Simulation summary

BiSb<sub>3</sub>V<sub>4</sub>O<sub>16</sub> (P2, No. 3); r2SCAN (remark: doubtful: the cell and its end members may not have kept one structure); ΔE<sub>mix</sub> vs. Pbcn BiVO<sub>4</sub> and Pbcn SbVO<sub>4</sub>: 2.077 meV/atom
BiSbV2O8 (Pnc2); r2SCAN (remark: doubtful: the cell and its end members may not have kept one structure); ΔE<sub>mix</sub> vs. Pbcn BiVO<sub>4</sub> and Pbcn SbVO<sub>4</sub>: -5.613 meV/atom